Simulation summary

With hybrid DFT (HSE06), we obtain for BaCr₂PaO₈ (P-1) a sizes of the largest moments within atomic spheres (Cr) of 1.43 μB.

Calculations on Zr₂AuGa₂ (C2/m) with DFT (r2SCAN) yield a mean Bader charge (Zr) of 1.45 e, a mean Bader charge (Au) of -1.50 e and a mean Bader charge (Ga) of -0.70 e.

Calculations on Fe₆CoIr (Cmmm) with DFT (r2SCAN) yield a permittivity at 633 nm (ε1) of -1.1 and a permittivity at 633 nm (ε2) of 20.

Calculations on Ta₂NiP (Amm2) with DFT (r2SCAN) yield an interband ε2 (3 eV) of 16 and an interband ε2 (5 eV) of 12.

Calculations on TiNbC (R-3m) with DFT (r2SCAN) yield a resistivity times mean free path along worst axis of 21.5 ×10⁻¹⁶ Ω m².

Calculations on EuGe2-type CaSi₂ with DFT (r2SCAN) yield a field gradient Vzz (Ca) of 1.26 ×10²¹ V/m², a field gradient's asymmetry (Ca) of 0.00, a quadrupole coupling size (Ca) of 1.24 MHz, a highest NQR line (Ca) of 0.266 MHz, a field gradient Vzz (Si) of -2.08 ×10²¹ V/m² and a field gradient's asymmetry (Si) of 0.00.

With DFT (r2SCAN), we obtain for Li₃Ag₂Ge₃ (Pn-3m) a permittivity at 633 nm (ε1) of -23 and a permittivity at 633 nm (ε2) of 21.

Calculations on CaHf(PO₄)₂ (P-3m1) with DFT (r2SCAN) yield a nearest neighbours (P–O) of 1.49 Å, a nearest neighbours (Hf–O) of 2.05 Å and a nearest neighbours (Ca–O) of 2.56 Å.

With r²SCAN+U, we obtain for CoF3 (P4/mbm) a mean spins with what they induce (Co) of 4 μB.

Calculations on LaRh₆Ge₄ (P-6m2) with DFT (r2SCAN) yield a permittivity at 633 nm (ε1) of 1.4 and a permittivity at 633 nm (ε2) of 23.

With DFT (r2SCAN), we obtain for ScPt₂Ga (Cmcm) a nearest neighbours (Pt–Ga) of 2.54 Å and a nearest neighbours (Sc–Pt) of 2.84 Å.

With DFT (r2SCAN), we obtain for VMo₂Mn₅B₂ (P4/mbm) a net moment of 0.6 μB/atom.

With r²SCAN+rVV10, we obtain for Rb₄SiTe₄ (P4₂/nmc) a distance to the next valence band of 0.00 eV.

Calculations on BaCaAuZn (Amm2) with DFT (r2SCAN) yield a unscreened plasma energy of free electrons of 3.49 eV, a least unscreened plasma energy over polarisations of 2.51 eV, a lowest plasmon of 7.77 eV, a plasmonic quality −ε1/ε2 at 633 nm of 0.67, a sunlight absorbed by an opaque piece of 37 % and a daylight through a 10 nm film of 43 %.

Calculations on NaInNpCl6 (P-31c) with r²SCAN+rVV10 yield an electron mass (in the ab plane) of 25 m_e and an electron mass (along c) of 31 m_e.

Calculations on BaSrNiGa (R3m) with r²SCAN+rVV10 yield a states at the Fermi level per eV per atom of its element (Ba 5d) of 1.14, a states at the Fermi level per eV per atom of its element (Sr 4d) of 0.84, a states at the Fermi level per eV per atom of its element (Ni 3d) of 0.82, a states at the Fermi level per eV per atom of its element (Ga 4s) of 0.065 and a states at the Fermi level per eV per atom of its element (Ga 4p) of 1.21.

With hybrid DFT (HSE06), we obtain for TmBiCl₆ (C2) (remark: 4f levels left out) a computed band gap of 5.0 eV.

Calculations on BaPd₄Ag₈ (I4/mmm) with DFT (r2SCAN) yield a reflectance (450 nm) of 48 %, a reflectance (550 nm) of 51 %, a reflectance (633 nm) of 57 % and a reflectance (650 nm) of 58 %.

With DFT (r2SCAN), we obtain for NiPdTe₃ (Pm) a resistivity times mean free path along worst axis of 35.7 ×10⁻¹⁶ Ω m².

Calculations on YRuRhSn (F-43m) with DFT (r2SCAN) yield a reflectance (450 nm) of 45 %, a reflectance (550 nm) of 42 %, a reflectance (633 nm) of 48 % and a reflectance (650 nm) of 49 %.

Calculations on Rb₂Np₂S₅ (Cmce) with r²SCAN+rVV10 yield a mean Bader charge (Rb) of 0.81 e, a mean Bader charge (Np) of 2.02 e and a mean Bader charge (S) of -1.13 e.

Calculations on C₉H₆O₄Zn (P2₁/c) with hybrid DFT (HSE06) yield a computed least direct gap of 4.28 eV and a computed band gap with spin-orbit coupling of 3.99 eV.

Calculations on BaAuPuTe₃ (Cmcm) with r²SCAN+rVV10 yield an effective density of valence states at 300 K of 7.5e+18 per cm³, a distance to the next valence band of its spin of 0.23 eV and a distance to the valence top of the other spin of 0.45 eV.

With DFT (r2SCAN), we obtain for V₅Cr (Cmmm) a states at the Fermi level of 1.30 per eV per atom.